formula	system	functional	remark	result
diamond cubic Si	defect pair of a substitutional Bi dopant and a substitutional Pt dopant, overall spin moment 1 μB when the defect charge is 0, 0 μB when it is -1, metastable arrangement when it is -1	DD-r2SCAN	the spin is unsure; such barriers missed their lab check, and real ones can be far lower	Marcus electron-capture barrier, q = 0 0.15 eV; Marcus hole-capture barrier, q = -1 2.30 eV
reaction Rh(EtCp)(cod)* → Rh(EtCp)* + cod* on Rh(211)	cod: 1,5-cyclooctadiene	optB88-vdW//rev-vdW-DF2	the same calculation in rev-vdW-DF2 missed its lab check; an adsorbate's ring lies on the surface, and has nearly left its metal; the barrier may be far too high, as the path may not begin at the reactant's lowest pose; DFT didn't follow the whole path	forward activation barrier from the adsorbed reactant 0.45 eV
reaction 2 Ni(CH2CHCH2)Cp(g) + 2 SiH3Cl(g) → Ni2Si(s) + 2 CpH(g) + 2 CH3CHCH2(g) + SiCl2(g) + H2(g)	-	ωB97M-V with measured sublimation enthalpies and rev-vdW-DF2's formation energy of the solid	this method missed its lab check	enthalpy of reaction at 298 K -3.56 eV
wurtzite AlN	defect pair of a Hf-on-Al substitution and a Si-on-Al substitution, ground-state structure at each charge state q	DFT (r2SCAN)	not checked against measurements	lowest eigenvalue of the elastic dipole tensor in charge state +1, with the Fermi level at the VBM (positive for lattice expansion) 3.3 eV; middle principal elastic dipole moment at charge +1, Fermi level at VBM (sign convention: positive expands the crystal) 8.6 eV; largest principal value of the elastic dipole tensor in charge state +1 with the Fermi level at the VBM (positive for lattice expansion) 9.9 eV
antipolar Pbca phase of HfO₂ with Gd substituted on 6.25% of the cation sites and 1.56% of the O sites vacant for charge compensation	in-plane lattice fixed to the polar phase's (001) plane at -2% biaxial strain, most stable orientation of this phase, one Hf₃₀Gd₂O₆₃ special quasirandom structure	r2SCAN+rVV10	not checked against measurements	ΔE relative to the polar Pca2_1 film -42.9 meV per formula unit
amorphous oxide of In and Zn in the atomic ratio 2:1	Zn atom (bonded to 4 O; 3.46 Å from the defect) at interstitial H (charge -1; as H on metal; nearest metals Zn at 1.7 Å, In at 1.9 Å, Zn at 2.8 Å, Zn at 3.0 Å and Zn at 3.4 Å)	HSE06 on r2SCAN geometries	such values missed their lab check; a learned potential made the glass; usually not the lowest form at this charge; includes a lasting rearrangement of the glass	nuclear quadrupole coupling constant C_Q of ⁶⁷Zn -27.3 MHz
homogeneous gas-phase protolytic reaction between MoCl₂I₃ and HI producing MoClI₄ and HCl	-	ωB97M-V//ωB97X-D3(BJ)	-	Eckart tunneling coefficient of the highest-lying transition state at 100 °C 1.2; Eckart tunneling coefficient of the highest-lying transition state at 200 °C 1.1; Eckart tunneling coefficient of the highest-lying transition state at 300 °C 1.1; Eckart tunneling coefficient of the highest-lying transition state at 400 °C 1.1
4H-SiC	defect pair of a Mg-on-Si substitution and a P-on-C substitution, on the quasi-cubic site of C and the quasi-cubic site of Si, net spin 2 μB at charge +1 and 1 μB at charge 0	hybrid DFT (HSE06)	the spin is unsure; such values missed their lab check	PL FWHM (0 K, electron capture, initial charge +1) 0.38 eV
single Si adatom on clean RuO₂(110)	-	r2SCAN+rVV10	this method missed its lab check on barriers; the slab's magnetism may be an artefact	E_d (hopping, easiest direction) 0.536 eV; E_a for hopping along the second-fastest diffusion direction 1.492 eV
B3 (zinc blende) AlN substitutionally doped with 8.33 cation% Ti and 8.33 anion% C	fully relaxed, single Al₄₄Ti₄C₄N₄₄ SQS	HSE06 on r2SCAN+rVV10 geometries	not checked against measurements	total energy relative to the wurtzite structure 54.0 meV per formula unit
clean C54-TiSi₂(001) slab	C atom (bonded to 3 H and N; one of 6 alike) of intact adsorbed ZrCp(NMe2)3, surface coverage 0.64 nm⁻²	PBEsol ΔSCF on r2SCAN+rVV10 geometries	its lab check passed, but had no case like this; the thin slab distorts; the surface is metastable, as it has a lower form; at best metastable, as a reacted form is lower	C 1s core-level binding energy relative to E_F (calibrated against one experimental peak) 285.81 eV
a free-standing (112) film of 8 cation layers cut from tetragonal (P42/nmc) Hf0.5Zr0.5O2	indexed on a 3.6 × 3.6 × 5.2 Å cell, Hf and Zr in alternate planes, with 1 × (O replaced by 2 F) on each face per 37 Å² cell	r2SCAN+rVV10	not checked against measurements; it may have no barrier to the lower form; rough, as the bare film leaves this phase; only metastable	energy of the exchange reaction between the bare film and HF, evolving H₂O, per O replaced by 2 F (negative if exothermic) -2.834 eV